Computed values

Fluorine at the oxygen position in cubic Ba₂YSnO₆ (space group Fm3̄m, #225) (site fraction 1/18) was studied in r2SCAN, where its lattice constant a equals 8.535 Å, its mean distance from the doped site to its 2 nearest neighbours equals 2.274 Å and its change in volume per atom equals -0.266 %.
Within HSE06, platinum at the magnesium position (site 2 of 2) in trigonal Mg₂SiO₄ (space group P3̄m1, #164) (25% Pt doping) is found to have a lattice constant a of 6.020 Å, a lattice constant c of 4.898 Å, a mean distance from the doped site to its 6 nearest neighbours of 2.258 Å and a change in volume per atom of 5.856 %.
Within OFR2, tin at the aluminum position in tetragonal CaNbIr₂Al (space group I4̄m2, #119) (site fraction 1/5) is found to have a density of states within about 0.4 eV of the Fermi level of 0.737 states/eV per atom.
Within HISS, the orthorhombic KCuS(0 0 1) surface (space group Pnma, #62) (d_slab = 12.4 Å) (remark: doubtful: it includes the strain energy of another functional's geometry) is found to have a surface energy of 0.4 J/m2.
Pb substituting for Ga in Hf4FeGa (space group P4/mcc) (1 in 4) was studied in r2SCAN+rVV10, where its density of states within about 0.4 eV of the Fermi level equals 0.936 states/eV per atom.
Within PBEsol, orthorhombic LaZr₂Sn (space group Cmcm, #63) is found to have a bulk modulus of 65 GPa.
Within WC, carbon at the nitrogen position in rhombohedral Hf₂InN (space group R3̄m, #166) (site fraction 1/7) (remark: doubtful: it includes the strain energy of another functional's geometry) is found to have a substitution energy of 1.6 eV.
A nanosheet of rhombohedral InAlSe₃ (space group R3m, #160) (1 ML) was studied in r2SCAN+D3(BJ), where its formation energy equals -0.8 eV/atom.